{"formula": "ScTiGe4", "sg": "No. 38", "xc": "r²SCAN", "ΔEf [eV per atom]": -0.5}
{"formula": "BaIr2As2", "sg": "I4/mmm", "xc": "GGA-PBEsol", "ΔEf [eV per atom]": -0.6}
{"formula": "Ag2Cu3Al", "sg": "No. 10", "xc": "SCAN+rVV10", "remark": "doubtful: it includes the strain energy of another functional's geometry", "ΔEf [eV per atom]": -0.1}
{"formula": "Ti2V2Si3", "sg": "No. 12", "xc": "GGA-PBEsol", "ΔEf [eV per atom]": -0.5}
{"formula": "Mn3CuFe2Ge6", "sg": "No. 12", "xc": "r²SCAN", "ΔEf [eV per atom]": 0.0}
{"formula": "Ga4SiO8", "sg": "No. 12", "xc": "r²SCAN", "ΔEf [eV per atom]": -2.2}
{"formula": "Nb3Si2", "sg": "P4/mbm", "xc": "r2SCAN-L", "remark": "doubtful: it includes the strain energy of another functional's geometry", "ΔEf [eV per atom]": -0.6}
{"formula": "Zr3Pd5", "sg": "No. 123", "xc": "HSE", "remark": "doubtful: it includes the strain energy of another functional's geometry", "ΔEf [eV per atom]": -0.9}
{"formula": "Ir3RhSn2", "sg": "No. 31", "xc": "PET-MAD-S 1.6 (machine-learned potential)", "ΔEf [eV per atom]": -0.1}
{"formula": "RuSb", "sg": "No. 62", "xc": "OFR2", "remark": "doubtful: it includes the strain energy of another functional's geometry", "ΔEf [eV per atom]": -0.1}
{"formula": "BaIrSO", "sg": "No. 11", "xc": "vdW-DF-cx", "ΔEf [eV per atom]": -1.5}
{"formula": "Pb6Sn2TeS3Se4", "sg": "Cm", "xc": "SevenNet-0 (machine-learned potential)", "ΔEf [eV per atom]": -0.5}